According to HSE06 ΔSCF on r2SCAN+rVV10 geometries, a surface Zn atom (bonded to 3 O, and to Cl of the adsorbate; 1.6 Å below the adsorbate-free surface's top heavy atom; one of 2 alike) beside reacted MoO2Cl2 (split into ClMoO2 (on Ga and O) and Cl (on Zn)) on clean a-InGaZnO4 slab (adsorbed at an areal density of 0.86/nm²) (remark: its lab check passed, but had no case like this; one small patch, and a learned potential made the glass; its calibration, in a metal, may not carry over; other products may be lower) has an E_B(Zn 2p3/2) (adsorbate-free surface E_vac = 0, calibrated to one experimental line) of 1027.51 eV.